{"formula": "interfacial B diffusion step in Si(110)/SiO2 (model E, entry 30, path Si⁰→Si²⁺→O, r(Si-Si) = 2.35 Å, θ(Si-O-Si) = 138°, charge = +1)", "xc": "HSE06", "defect formation energy relative to the atom in c-Si and an equally charged host [eV]": 1.52}
{"formula": "Ga jump along Si⁰–Si³⁺–O at Si(110)/SiO2 (model E, entry 2, d_Si–Si = 2.30 Å, θ_Si–O–Si = 121°, q = +1)", "xc": "HSE06 (VASP, on a learned potential's structure, mesh: 2)", "defect formation energy relative to the atom in c-Si and an equally charged host [eV]": -0.93}
{"formula": "Li hopping along O-Si⁴⁺-O at a Si(001)/SiO2 interface, model B (around 22: Si-O-Si 150° and 152°) with charge +1", "xc": "HSE06", "defect formation energy relative to the atom in c-Si and an equally charged host [eV]": -2.01, "energy difference for the hop (final minus initial) [eV]": -0.570, "migration energy barrier [eV]": 0.14}